Relaxed structures from a DFT study of Al on Si's site near the interface of SiO2 on the polar faces of Al0.25Ga0.75N

They can include metastable forms and reference structures, such as a clean host or a free molecule. Learned potentials proposed many of the starting structures, and made any amorphous part.

A periodic cell (Al41Ga118H12N150O146Si65, charge -1), relaxed in HSE06:
532
Lattice="11.0371 11.4701 0 -11.9201 11.4701 0 0.8757 -0.6175 24.9292" pbc="T T T"
N -2.977 7.173 0.485
N -9.176 8.833 0.462
N -3.428 18.64 0.499
N 2.343 8.775 0.624
N 4.618 11.047 0.63
N -6.854 11.059 0.604
N -2.079 4.142 0.711
N 0.173 6.413 0.746
N -6.052 7.93 0.7
N 5.422 7.91 0.731
N -2.513 15.623 0.701
N 2.856 17.183 0.735
N -0.278 17.913 0.725
N 3.306 5.693 0.765
N -0.707 9.553 0.837
N -5.676 16.352 0.773
N 5.801 16.36 0.761
N 1.036 3.375 0.879
N -3.687 10.316 0.853
N 7.778 10.307 0.875
N -10.038 11.876 0.886
N 1.46 11.902 0.904
N -1.538 12.599 0.942
N -4.691 13.367 0.883
N 6.781 13.363 0.892
N 0.597 14.863 0.867
N -1.165 21.027 0.861
N -1.11 1.122 0.956
N -7.783 14.15 0.976
N 3.702 14.16 0.979
Ga -1.154 7.702 1.223
Ga -7.38 9.294 1.226
Al 1.095 10.045 1.221
Ga -1.63 19.176 1.242
Ga -3.444 5.407 1.253
Ga 1.924 7.025 1.321
Ga -4.244 8.504 1.306
Ga 7.21 8.498 1.325
Ga 4.079 9.276 1.282
Al -10.425 10.057 1.292
Ga -8.175 12.308 1.331
Ga 3.307 12.309 1.343
Ga -3.888 16.87 1.264
Ga 1.483 18.498 1.28
Ga 2.787 3.961 1.449
Ga -0.323 4.686 1.359
Al 5.02 6.158 1.411
Al -1.969 10.841 1.427
Ga -5.119 11.546 1.357
Ga 6.341 11.543 1.369
Ga -2.898 13.852 1.413
Ga 8.566 13.854 1.426
Ga 2.353 15.435 1.438
Ga -0.76 16.162 1.351
Al 4.583 17.639 1.385
Al 0.59 1.644 1.476
Al 9.482 10.844 1.451
Al 0.165 13.116 1.468
Ga -6.008 14.629 1.517
Ga 5.472 14.638 1.514
N -3.44 5.448 3.248
N -1.199 7.716 3.217
N -7.369 9.223 3.228
N 1.103 9.985 3.207
N -1.644 19.185 3.223
N 0.663 21.446 3.211
N 0.628 1.634 3.339
N -0.31 4.676 3.31
N 5.011 6.208 3.31
N 1.973 6.989 3.316
N -4.314 8.48 3.258
N 7.165 8.475 3.277
N 4.127 9.223 3.283
N -2.029 10.788 3.306
N 9.446 10.787 3.325
N -5.142 11.552 3.309
N 6.337 11.554 3.323
N -8.191 12.316 3.303
N 3.294 12.323 3.317
N 0.187 13.116 3.335
N -0.747 16.159 3.297
N -3.881 16.914 3.255
N 4.567 17.687 3.286
N 1.534 18.481 3.266
N 2.811 3.984 3.385
N -2.943 13.871 3.358
N 8.533 13.869 3.369
N -6.007 14.667 3.429
N 5.472 14.675 3.428
N 2.37 15.467 3.373
Ga -0.68 9.498 3.85
Ga -2.088 4.206 3.931
Al 3.264 5.738 3.933
Ga 0.164 6.473 3.884
Ga -2.955 7.221 3.89
Al -6.048 7.986 3.865
Al 5.429 7.98 3.891
Al 2.382 8.755 3.881
Ga -3.808 10.268 3.909
Ga 7.66 10.267 3.924
Ga -6.899 11.014 3.922
Ga 4.579 11.015 3.939
Ga -9.968 11.791 3.884
Ga 1.509 11.785 3.87
Ga -1.59 12.585 3.923
Ga 9.883 12.587 3.936
Ga 0.592 14.903 3.95
Ga -2.524 15.674 3.929
Al -5.595 16.438 3.933
Al 5.884 16.446 3.923
Al 2.825 17.217 3.913
Ga -0.274 17.949 3.879
Ga -3.403 18.686 3.903
Al 1.947 20.225 3.888
Ga -1.136 20.965 3.867
Ga 1.031 3.43 3.958
Ga -4.704 13.336 3.972
Ga 6.769 13.338 3.977
Ga -7.795 14.117 3.957
Ga 3.684 14.122 3.955
N 3.241 5.746 5.836
N -2.954 7.244 5.848
N -6.06 8.025 5.779
N 5.424 8.017 5.8
N 2.405 8.736 5.823
N -0.703 9.509 5.809
N -9.979 11.805 5.831
N 1.499 11.81 5.827
N -5.588 16.436 5.828
N 5.887 16.444 5.82
N 2.795 17.227 5.817
N 1.966 20.207 5.816
N -1.141 20.978 5.817
N 0.997 3.438 5.89
N -2.038 4.211 5.88
N 0.183 6.446 5.864
N -3.852 10.306 5.871
N 7.627 10.304 5.884
N -6.876 11.004 5.889
N 4.603 11.008 5.905
N -1.599 12.578 5.863
N 9.88 12.578 5.872
N -4.724 13.304 5.909
N 6.752 13.307 5.914
N -7.802 14.112 5.898
N 3.676 14.121 5.896
N 0.556 14.914 5.882
N -2.475 15.681 5.877
N -0.252 17.92 5.856
N -3.392 18.711 5.857
Al 1.929 6.978 6.418
Al 4.144 9.249 6.447
Al -7.331 9.251 6.448
Ga 1.057 10.029 6.443
Ga -2.042 10.776 6.439
Ga 9.434 10.777 6.447
Al 1.489 18.451 6.422
Ga 0.619 1.617 6.473
Ga 2.783 3.951 6.461
Al -0.295 4.692 6.454
Ga -3.396 5.464 6.514
Ga 5.017 6.24 6.509
Ga -1.173 7.743 6.453
Ga -4.299 8.505 6.489
Ga 7.18 8.502 6.502
Al -5.149 11.552 6.48
Al 6.327 11.555 6.487
Ga -8.217 12.305 6.48
Ga 3.257 12.309 6.476
Ga 0.178 13.088 6.463
Ga -2.933 13.862 6.452
Ga 8.543 13.865 6.456
Ga -6.019 14.651 6.49
Ga 5.458 14.658 6.486
Ga 2.341 15.429 6.453
Al -0.733 16.164 6.452
Ga -3.836 16.929 6.519
Ga 4.574 17.718 6.497
Ga -1.613 19.21 6.46
Ga 0.617 21.498 6.455
N -0.295 4.662 8.339
N 1.932 6.956 8.327
N -0.735 16.136 8.337
N 1.491 18.431 8.328
N 0.651 1.574 8.418
N 2.812 3.914 8.396
N -1.202 7.77 8.403
N -7.298 9.229 8.363
N 4.183 9.227 8.364
N 1.066 10.091 8.413
N -2.039 10.765 8.379
N 9.443 10.764 8.385
N -5.157 11.575 8.378
N 6.323 11.576 8.383
N -8.246 12.35 8.436
N 3.231 12.354 8.435
N 0.208 13.047 8.41
N -2.941 13.853 8.373
N 8.539 13.853 8.376
N -6.052 14.695 8.445
N 5.426 14.699 8.442
N 2.369 15.39 8.389
N -1.64 19.239 8.407
N 0.627 21.56 8.421
N -3.442 5.443 8.468
N 5.066 6.242 8.502
N -4.344 8.48 8.457
N 7.139 8.478 8.467
N -3.882 16.911 8.472
N 4.621 17.716 8.493
Ga 0.117 6.461 8.926
Ga 2.383 8.76 8.897
Al -7.801 14.143 8.937
Al 3.676 14.147 8.928
Ga -0.322 17.93 8.933
Ga 1.944 20.23 8.911
Ga 1.033 3.388 9.033
Ga -2.062 4.164 9.013
Ga 3.28 5.68 9.024
Ga -3.817 10.28 8.993
Ga 7.662 10.28 8.995
Ga -6.913 11.037 9.018
Ga 4.563 11.037 9.011
Al -9.964 11.836 9.04
Al 1.511 11.835 9.031
Ga -1.609 12.569 8.962
Ga 9.87 12.57 8.967
Ga -4.709 13.377 9.015
Ga 6.769 13.38 9.014
Ga 0.593 14.858 9.028
Ga -2.502 15.632 9.013
Ga 2.839 17.152 9.024
Ga -2.963 7.24 9.097
Al -6.052 8.006 9.145
Al 5.426 8.005 9.146
Ga -0.699 9.535 9.065
Al -5.597 16.419 9.137
Al 5.881 16.423 9.13
Ga -3.403 18.706 9.102
Ga -1.141 21.004 9.071
N 2.361 8.685 10.831
N -7.833 14.193 10.774
N 3.644 14.195 10.766
N 1.92 20.158 10.85
N -2.045 4.106 10.925
N 0.155 6.487 10.851
N -3.783 10.29 10.911
N 7.697 10.291 10.911
N -1.621 12.585 10.866
N 9.859 12.586 10.87
N -2.485 15.573 10.924
N -0.284 17.956 10.857
N 0.992 3.309 10.979
N 3.205 5.721 11.009
N -2.944 7.244 11.037
N -6.946 11.02 11.008
N 4.53 11.021 11.004
N -9.931 11.855 10.992
N 1.543 11.852 10.982
N -4.664 13.383 10.964
N 6.814 13.386 10.961
N 0.551 14.776 10.975
N 2.764 17.192 11.008
N -3.382 18.71 11.042
Al 1.876 6.952 11.145
N -6.134 8.079 11.137
N 5.345 8.079 11.138
N -0.65 9.578 11.065
N -5.605 16.4 11.1
N 5.872 16.404 11.092
N -1.092 21.048 11.071
Al 1.436 18.421 11.16
Ga 3.348 12.462 11.449
Al 0.548 1.54 11.546
Ga -0.281 4.675 11.514
Ga -2.043 10.83 11.525
Ga 9.434 10.832 11.53
Ga -5.124 11.582 11.508
Ga 6.352 11.584 11.501
Ga -8.121 12.464 11.475
Al 0.105 13.006 11.541
Al -2.896 13.836 11.54
Al 8.58 13.839 11.54
Ga -0.721 16.14 11.515
Ga 2.749 3.892 11.642
Al 3.939 9.33 11.637
Ga -10.304 10.048 11.555
Ga 1.178 10.042 11.556
Ga -6.097 14.549 11.571
Ga 5.38 14.554 11.565
Ga 2.307 15.359 11.64
Ga -3.318 5.409 11.653
Ga -1.145 7.737 11.725
Ga -4.259 8.542 11.675
Ga 7.221 8.541 11.672
Al -7.535 9.333 11.652
Ga -3.757 16.874 11.658
Ga -1.586 19.205 11.732
Ga 4.971 6.218 11.795
Ga 4.531 17.688 11.792
O -6.834 13.472 13.03
O 4.651 13.505 13.025
O -8.781 9.728 13.11
O 2.663 9.716 13.082
O 0.237 0.955 13.163
H 2.803 3.786 13.165
O -0.101 5.165 13.246
H -0.94 7.855 13.244
O -0.208 12.415 13.157
O -2.602 13.606 13.231
O 8.874 13.609 13.231
H 2.359 15.255 13.164
H -1.372 19.319 13.25
O -4.988 11.402 13.277
O 6.503 11.4 13.268
O -0.538 16.616 13.25
O -2.787 5.27 13.37
O -3.957 8.924 13.443
O 7.543 8.921 13.435
O -3.223 16.725 13.374
O 4.968 6.076 13.625
O 4.524 17.539 13.621
O -2.4 11.045 13.716
O 9.088 11.049 13.716
Si -1.621 12.552 13.938
Si 9.859 12.562 13.94
Si -3.983 10.416 14.025
Si 7.506 10.413 14.015
Si -1.4 5.257 14.179
Si -1.836 16.708 14.184
Si -6.711 13.756 14.637
Si 4.776 13.787 14.629
O 3.286 7.727 14.676
Si -8.473 9.285 14.693
Si 2.989 9.302 14.67
O 2.826 19.175 14.664
O -5.538 14.896 14.779
O 5.938 14.936 14.775
O -7.095 10.058 14.943
O 4.36 10.11 14.866
Si 4.138 6.374 14.972
Si 3.693 17.833 14.967
O -8.185 14.198 15.133
O -1.311 4.018 15.206
O 2.998 5.24 15.235
O -1.396 6.567 15.167
O 3.301 14.199 15.152
O -1.749 15.473 15.217
O 2.552 16.701 15.234
O -1.828 18.018 15.171
O -0.844 1.476 15.471
O -4.558 10.488 15.546
O 6.915 10.476 15.529
O 5.217 12.528 15.517
O -1.286 12.929 15.47
O -6.307 12.499 15.554
O 1.162 3.246 15.669
O 0.721 14.699 15.684
Si 2.694 3.758 15.812
O -9.601 9.56 15.82
O 1.843 9.582 15.772
Si 5.376 10.955 15.799
Si 2.249 15.223 15.823
O -3.733 5.609 15.893
Si -6.097 10.934 15.861
O -4.167 17.058 15.892
Si -0.404 2.968 15.992
Si -0.846 14.417 16.001
Si -4.797 15.547 16.073
Si 6.683 15.567 16.075
O -6.437 6.572 16.334
O 5.047 6.569 16.339
Si -2.538 6.683 16.286
Si -2.975 18.137 16.284
O -2.858 8.274 16.525
O 8.637 8.263 16.513
O -0.605 9.697 16.608
O -1.004 21.121 16.642
O -3.778 14.482 16.735
O 7.706 14.504 16.731
Si 0.921 9.412 17.117
O -5.987 15.736 17.157
O 5.494 15.745 17.164
Si 0.519 20.869 17.165
Si -2.03 9.413 17.346
Si 9.467 9.394 17.342
O 4.882 10.632 17.283
O 2.984 3.782 17.378
O -6.556 10.602 17.364
O 2.524 15.278 17.392
O -0.844 3.077 17.557
O -2.914 10.746 17.639
O 8.615 10.75 17.605
O -1.295 14.515 17.566
Si 5.58 5.758 17.673
O -2.02 6.186 17.734
Si 5.143 17.24 17.672
O -2.462 17.65 17.74
O 0.996 7.933 17.82
O 0.629 19.415 17.918
Si -2.396 2.985 18.064
Si -2.848 14.433 18.071
O -10.062 10.544 18.238
O 1.39 10.546 18.191
O -4.565 6.286 18.494
O 6.912 6.273 18.493
Si 3.105 4.617 18.735
O 4.379 5.622 18.73
O 3.936 17.118 18.727
O -1.597 8.942 18.834
Si 4.928 11.07 18.834
Si 2.678 16.093 18.755
O -2.058 20.388 18.841
O 1.801 5.554 18.905
Si -3.05 5.79 18.92
Si -6.551 11.038 18.92
Si 8.031 11.528 18.927
O -3.045 13.062 18.875
O 8.47 13.069 18.851
Si -3.498 17.246 18.919
Si -3.46 11.515 18.979
O 1.373 17.023 18.98
O -2.889 4.177 19.059
O 6.457 11.456 19.104
O -7.447 12.38 19.113
O 4.057 12.426 19.053
O -3.334 15.636 19.058
Si 1.351 7.087 19.192
O -5.031 11.425 19.221
Si 0.929 18.546 19.282
O 4.446 9.78 19.67
Si 1.246 11.101 19.726
O 3.343 3.438 19.806
O 2.595 7.866 19.828
O -7.048 9.752 19.794
Si -10.253 11.096 19.765
O 2.936 14.919 19.817
O 1.669 12.652 19.924
O 2.089 1.17 19.974
O 2.161 19.287 20.014
Si -8.356 13.335 20.079
Si 3.148 13.334 20.056
O 0.084 6.904 20.21
Si 9.929 9.847 20.175
Si -1.511 9.854 20.18
O 8.637 10.794 20.239
O -0.286 10.892 20.168
O 11.171 10.868 20.18
O -2.574 6.517 20.27
O -2.814 10.79 20.274
O -3.022 17.964 20.277
O -0.356 18.382 20.278
Si 3.295 9.108 20.61
Si -8.221 9.112 20.721
O 2.159 10.265 20.739
O -9.359 10.255 20.811
Si -1.28 7.132 21.041
Si -1.755 18.603 21.058
O -1.423 8.725 21.309
O -1.912 20.196 21.314
O -7.59 13.372 21.497
O 3.916 13.351 21.471
O 3.753 8.619 22.034
O -6.136 11.235 22.115
O 5.362 11.228 22.114
O -7.843 8.663 22.24
O -1.4 6.451 22.536
Si -6.693 12.647 22.606
Si 4.808 12.642 22.597
O -1.853 17.937 22.56
O 5.387 4.28 23.238
O 1.501 7.217 23.198
O -5.339 8.642 23.183
O 6.138 8.632 23.234
O 4.923 15.69 23.237
O 0.004 4.242 23.316
O -0.448 15.773 23.3
O 1.127 18.781 23.263
O -1.301 1.9 23.416
O -2.692 4.106 23.413
O 2.769 4.609 23.425
O -4.079 6.263 23.405
O 7.375 6.258 23.43
O -5.516 13.444 23.386
O -1.684 13.393 23.4
O 6.006 13.433 23.362
O -3.135 15.571 23.408
O 2.324 16.178 23.36
O 1.534 0.858 23.528
Al 2.85 8.237 23.474
Ga -5.458 10.381 23.542
O 1.139 12.329 23.535
O 4.609 6.646 23.607
O -2.743 8.332 23.572
O 8.724 8.328 23.588
O -1.143 10.357 23.635
Ga 5.985 10.371 23.56
O -3.716 10.906 23.595
O 7.741 10.896 23.619
O 4.233 18.095 23.566
Si 2.272 19.846 23.565
Ga 1.204 5.546 23.678
Si -2.516 6.744 23.671
O -9.455 9.859 23.695
O 10.32 10.34 23.659
O -7.809 12.14 23.743
Ga -4.901 15.209 23.749
Ga 6.581 15.19 23.735
Ga 0.763 17.042 23.701
Si -2.985 18.214 23.691
Si -1.271 3.447 23.823
O 2.163 9.844 23.758
O 3.701 12.183 23.754
Si -1.702 14.934 23.814
Ga -0.21 0.583 23.905
Si 4.196 5.073 23.898
Si -5.324 7.239 23.854
Si 6.119 7.228 23.891
Ga -0.604 12.057 23.888
Si 3.772 16.555 23.863
Si 8.847 9.848 24.035
Si -2.606 9.855 24.013
Si -9.206 11.412 24.058
Si 2.322 11.389 24.055
H 0.146 9.007 24.743
H 1.946 2.763 24.785
H -3.851 12.721 24.789
H 7.622 12.714 24.798
H 1.505 14.21 24.774
H -0.348 20.511 24.772
H -6.813 13.571 24.893
H 4.654 13.56 24.894
